DFT results

Crystal, Symmetry, Theory, Remark, Formation energy per atom [eV per atom]
Sn₃In₂Pd₃, R3̄m, DFT-LDA, -, -0.18
IrW₃, Pm3̄n, r²SCAN, -, -0.01
SrRh2SiGe, I4mm, MACE-MPA-0 (machine-learned potential), -, -0.86
La₂ZnC₂, I4/mmm, HSE, doubtful: it includes the strain energy of another functional's geometry, -0.03
Al₂TiSr₃O₉, P3̄m1, r²SCAN, -, -3.11
SnIn₃Au₂Cu₂, Pmm2, DFT-LDA, doubtful: it includes the strain energy of another functional's geometry, -0.05
MnNaRbF₅, Pmmm, GGA-PBEsol, -, -2.59
SnTaSi₄CGe₅, R3, MACE-MPA-0 (machine-learned potential), -, 0.36